First-principles data

We ran DFT (PBEsol) on otavite (CdCO3) (R-3c) and found that its Hill-averaged shear modulus G_H is 35.21 GPa, its E_Hill is 94.84 GPa, its C11 is 190.2 GPa, its C12 is 99.25 GPa and its C13 is 78.90 GPa.
We ran hybrid DFT (HSE06) on NiSn2 (Fm-3m, #225) and found that its Hill-averaged shear modulus G_H is 36.84 GPa, its E_Hill is 97.85 GPa, its Voigt-Reuss-Hill Poisson ratio ν_VRH is 0.328, its aggregate compressional wave velocity V_P is 4.181 km/s, its polycrystalline transverse sound velocity is 2.115 km/s and its elastic Debye temperature θ_D is 260.5 K.
We ran PET-OMat-S (machine-learned potential) on CaZn2P (Cm) and found that its Hill-averaged shear modulus G_H is 11.23 GPa, its E_Hill is 31.50 GPa, its Voigt-Reuss-Hill Poisson ratio ν_VRH is 0.402, its aggregate compressional wave velocity V_P is 4.137 km/s, its polycrystalline transverse sound velocity is 1.672 km/s and its elastic Debye temperature θ_D is 204.8 K.
When Ti3GaC2 (P63/mmc) is calculated with PET-MAD-S 1.6 (machine-learned potential), the Hill-averaged shear modulus G_H is 114.2 GPa, the E_Hill is 275.5 GPa, the C11 is 311.9 GPa, the C12 is 84.73 GPa, the C13 is 85.81 GPa and the C33 is 273.0 GPa.
When Ir6Cu3MgZn2 (Cmm2, #35) is calculated with PET-OMAD-S (machine-learned potential), the Hill-averaged shear modulus G_H is 110.1 GPa, the E_Hill is 275.1 GPa, the maximum phonon frequency at Γ (simulation cell) is 314.9 cm⁻¹, the formation energy referenced to the P4mm phases of Ir2CuZn and Ir2CuMg is -8.396 meV/atom, the Voigt-Reuss-Hill Poisson ratio ν_VRH is 0.249 and the aggregate compressional wave velocity V_P is 4.648 km/s.
When Sn2CGe (I-42d) is calculated with PET-OMAD-S (machine-learned potential), the Hill-averaged shear modulus G_H is 49.29 GPa, the E_Hill is 122.7 GPa, the C11 is 128.9 GPa, the C12 is 56.19 GPa, the C13 is 59.02 GPa and the C33 is 114.8 GPa.
When NbRuAs (F-43m, #216) is calculated with DFT (PBEsol), the Hill-averaged shear modulus G_H is 71.39 GPa, the E_Hill is 191.5 GPa, the C11 is 278.2 GPa, the C12 is 163.2 GPa and the C44 is 82.49 GPa.
We ran DFT (PBEsol) on CsPdO6Br (P312, #149) and found that its Hill-averaged shear modulus G_H is 25.11 GPa, its E_Hill is 65.70 GPa, its C11 is 153.1 GPa, its C12 is 69.16 GPa and its C13 is 19.07 GPa.